DFT results

At the r2SCAN for the defects, against the other code's G0W0 band edges level, AlSbO4 (P-421m) shows an E_CBM(G0W0) − E_F at the n-type doping limit of 1.09 eV.